Calculated properties

Calculations on the OH⁻ + N(CH3)4⁺ cleavage of SiF3-H at its Si-H bond in water (reactants plus 3 explicit H2O, preformed etchant complex conc. 1 M, associative mechanism) with ωB97M-V/SMD//B3LYP-D4 (remark: this method missed its lab check) yield an electronic energy of INT1 (adduct) relative to the isolated reactants of -148.8 kJ mol⁻¹, an Eel(TS2, Si–O forming) − Eel(separated reactants) of -118.0 kJ mol⁻¹, a ΔE_elec of INT2 (adduct) vs. separated reactants of -124.9 kJ mol⁻¹, an electronic energy of the third transition state relative to the separated reactants (Si-H breaks and 3 H transfers) of -47.0 kJ/mol and an electronic energy of the product complex relative to the isolated reactants of -215.5 kJ mol⁻¹.
With ωB97M-V/SMD//B3LYP-D4, we obtain for the aqueous cleavage of the Si-Si bond of SiF3-SiH2PH2 (a cluster model of phosphorus-doped silicon) by F⁻ (plus 3 explicit H2O, etchant conc. 1 M, proceeding associatively) (remark: this method missed its lab check) an electronic energy of INT1 (adduct) relative to the isolated reactants of -96.4 kJ mol⁻¹, an Eel(TS2, Si–O forming) − Eel(separated reactants) of -80.8 kJ mol⁻¹, a ΔE_elec of INT2 (adduct) vs. separated reactants of -89.7 kJ mol⁻¹, an electronic energy of the third transition state relative to the separated reactants (Si-Si breaks and 2 H transfers) of -25.8 kJ/mol and an electronic energy of the product complex relative to the isolated reactants of -203.9 kJ mol⁻¹.